Computed values

formula	symmetry	system	functional	ionization potential [eV]
Ca6Sn2O	Fm-3m	(110) surface	r²SCAN	2.06
RbNaS	P4/nmm	(001) surface	r²SCAN	2.92
SrAl2S4	Cccm	(011) surface	r²SCAN	6.74
orthorhombic calcium manganate (CaMnO₃)	Pnma	(121)-oriented surface	r²SCAN	6.36